r2SCAN meta-GGA predicts that Ca₂Y₄SO₇ in R3m (on the lattice of Ca2In4SO7) has a low-frequency dielectric constant of 13.